Simulation summary

* SiO2 on a 4H-SiC(11-20) substrate, C atom (bonded to 4 Si at 1.81 to 1.91 Å; bonded to the added Si; 2.3 Å into the 4H-SiC from the interface) at Si on C's site (charge +2; 2.6 Å into the 4H-SiC from the interface) in a stack: PBEsol ΔSCF on HSE06 geometries (remark: atoms' shifts narrowly missed their lab check; one small model of the interface; includes a wider rearrangement of the stack; atoms move off their sites) final-state component of the C 1s CLS vs. the same atom in the defect-free cell -0.16 eV